compound & symmetry & system & theory & remark & result \\
\hline
ordered La3AsSe0.5S1.5 & C2/m & V_{La}^0 defect (next to 2 As, 3 S and 1 Se), 36-atom cell & r2SCAN & - & mean outward relaxation of the nearest neighbours around the defect 0.066 angstrom; max. displacement of host atoms 0.125 angstrom \\
AlGa2LaMg & I-4m2 & (100) surface, 8.6 Å film & r²SCAN+SOC & doubtful: it includes the strain energy of another functional's geometry & surface energy σ 1.14 J/m^2 \\